DFT results

crystal & symmetry & method & remark & bulk over shear modulus & longitudinal sound speed [km/s] & transverse sound speed [km/s] & mean sound speed [km/s] & Debye temperature [K] & minimum lattice thermal conductivity [W/(m K)] \\
\hline
Ca2GaBi4 & I4/mmm & r²SCAN+rVV10 & metallic, and in good metals electrons carry most of the heat & 2.28 & 3.02 & 1.59 & 1.78 & 169 & 0.35 \\